First-principles data

- ordered Na0.75Li0.25S [P3m1], +2% biaxial strain in (0001), no Poisson relaxation: PET-OMat-S (machine-learned potential) energy relative to the unstrained cell 3.745 meV/atom, mean in-plane stress, positive in tension 1.351 GPa